* TlGeI2Cl (space group Cm): r²SCAN+rVV10 formation enthalpy -0.63 eV atom⁻¹
* TeO2 (space group Fdd2): DFT-r2SCAN formation enthalpy -1.04 eV atom⁻¹; vs expt.: TeO2 (P41212): formation enthalpy -322.4 kJ/mol (298 K)
* LiCu3Se2 (space group C2/m): r²SCAN+rVV10 formation enthalpy -0.41 eV atom⁻¹
* NaPd2Zn3 (space group P6/mmm): DFT-PBE formation enthalpy -0.39 eV atom⁻¹
* ordered Hg0.5Zn0.5Se (space group P-4m2): r²SCANh formation enthalpy -0.58 eV atom⁻¹
* BaAl2 (space group Fd-3m): r²SCAN+rVV10 formation enthalpy -0.26 eV atom⁻¹
* LiCu2S2 (space group I4/mmm): DFT-r2SCAN formation enthalpy -0.50 eV atom⁻¹
* Zr4CuP (space group I422): DFT-r2SCAN formation enthalpy -0.68 eV atom⁻¹
* C15 HfFe2 (space group Fd-3m): DFT-r2SCAN formation enthalpy -0.26 eV atom⁻¹
* CsCaSb (space group P6_3/mmc): r²SCAN+rVV10 formation enthalpy -0.80 eV atom⁻¹
* KPdTlP2 (space group P2_1/m): r²SCAN+rVV10 formation enthalpy -0.30 eV atom⁻¹
* Ho2CuSb4 (space group Amm2): r²SCAN+rVV10 formation enthalpy -0.50 eV atom⁻¹
* Y2CoRuI (space group P6_3mc): r²SCAN+rVV10 formation enthalpy -0.64 eV atom⁻¹
* GaAlSe2 (space group R3m): optB88-vdW formation enthalpy -0.71 eV atom⁻¹
* RbZnH3 (space group R3m): DFT-r2SCAN formation enthalpy -0.14 eV atom⁻¹
* La2RuH4 (space group I4/mmm): DFT-r2SCAN formation enthalpy -0.59 eV atom⁻¹